Computed values

monoclinic Sr2VO3 (space group No. 12) by PET-OMat-S (machine-learned potential) -> VRH shear modulus G 61.69 GPa, aggregate Young's modulus Y (VRH) 153.8 GPa, Poisson's ratio (Voigt–Reuss–Hill average) 0.247, polycrystalline P-wave velocity 5.992 km s⁻¹, transverse sound velocity v_t of the polycrystalline aggregate 3.474 km s⁻¹, Debye temperature from elastic constants 467.0 K
A15 V3Au, uniaxial strain ∥ [110]: -1% by BLYP -> near-Fermi-level density of states (DOS, window half-width ≈ 0.2 eV) 1.776 states/eV per atom
trigonal Zn6TeS5 (space group No. 157) by PET-OMat-S+D3(BJ) (machine-learned potential) -> VRH shear modulus G 29.15 GPa, aggregate Young's modulus Y (VRH) 76.73 GPa, C11 110.6 GPa, C12 53.93 GPa, C13 40.14 GPa, C33 136.3 GPa
La4AsSe3 (space group R-3m) by PET-OMat-S (machine-learned potential) -> average volume per atom 28.8 A^3/atom